Calculated properties

compound & symmetry & theory & transverse speed of sound in a polycrystal [km/s] & elastic Debye temperature [K] \\
\hline
MgZn5O6 & P31m, #157 & SevenNet-l3i5 (machine-learned potential) & 2.832 & 410.2 \\